- alpha-quartz SiO2 (space group P3221), Mg on Si's site next to P on Si's site, net spin 1 μB at charge 0 and 0 μB at charge -1: DD-r²SCAN (remark: such values missed their lab check) relaxation energy (charge 0, from the geometry of charge -1) 1.54 eV, Huang Rhys factor (charge 0, from the geometry of charge -1) 36, effective phonon energy (charge 0, along the 0/-1 configuration coordinate) 36 meV, relaxation energy (charge -1, from the geometry of charge 0) 1.72 eV, Huang Rhys factor (charge -1, from the geometry of charge 0) 35, effective phonon energy (charge -1, along the 0/-1 configuration coordinate) 43 meV
- sinoite (N2OSi2), Cr on the Si site (CrSi), spin magnetic moments of 2 and 3 μB in charge states 0 and -1, respectively: HSE06 (remark: such values missed their lab check) relaxation energy (charge 0, from the geometry of charge -1) 1.15 eV, Huang Rhys factor (charge 0, from the geometry of charge -1) 23, effective phonon energy (charge 0, along the 0/-1 configuration coordinate) 44 meV, relaxation energy (charge -1, from the geometry of charge 0) 1.15 eV, Huang Rhys factor (charge -1, from the geometry of charge 0) 22, effective phonon energy (charge -1, along the 0/-1 configuration coordinate) 44 meV